Task: estimate the r²SCAN result for a Ga atom (bonded to 5 O at 1.88 to 2.02 Å) in amorphous Ga₂O₃ (a-Ga₂O₃) (non-defective cell, melt-quench realization 6) (remark: such values missed their lab check; a learned potential made the glass; the sign means little, as η is near 1).
Answer: ⁷¹Ga C_Q -12.0 MHz and quadrupolar asymmetry 0.96